DFT results

## Ag2InGaO4 (P-3m1, #164)
GGA-PBEsol results
G_H: 36.00 GPa
modulus of elasticity (Hill average): 99.21 GPa
C11: 186.6 GPa
C12: 84.39 GPa
C13: 89.27 GPa

## RhPd8 (I4/mmm, #139)
GFN1-xTB (tight binding) results
G_H: 11.50 GPa
modulus of elasticity (Hill average): 33.63 GPa
C11: 167.6 GPa
C12: 134.9 GPa
C13: 145.7 GPa
C33: 158.2 GPa

## ZrSi3C4 (Amm2), on the lattice of TiSi3C4
GGA-PBEsol results
G_H: 76.28 GPa
modulus of elasticity (Hill average): 207.2 GPa
Voigt-Reuss-Hill Poisson ratio ν_VRH: 0.358
longitudinal wave speed c_L in a polycrystal: 9.036 km s⁻¹
polycrystalline transverse sound velocity: 4.248 km s⁻¹

## MgZn3W4S16 (C2)
PET-MAD-S 1.6 (machine-learned potential) results
G_H: 12.98 GPa
modulus of elasticity (Hill average): 33.37 GPa
Voigt-Reuss-Hill Poisson ratio ν_VRH: 0.285
longitudinal wave speed c_L in a polycrystal: 3.034 km s⁻¹
polycrystalline transverse sound velocity: 1.663 km s⁻¹
θ_D^el: 198.1 K